Compound & Space group & Case & Method & N(E) within ~0.4 eV of E_F [states/eV per atom] \\
\hline
γ-CuTi-type TiAg & - & W_Ag defect, site fraction 1/16 & r2SCAN+SOC & 0.572 \\
cubic Ti2Ir6B & Fm-3m, cubic & Sc_Ti defect, site fraction 1/8 & r2SCAN-L & 0.387 \\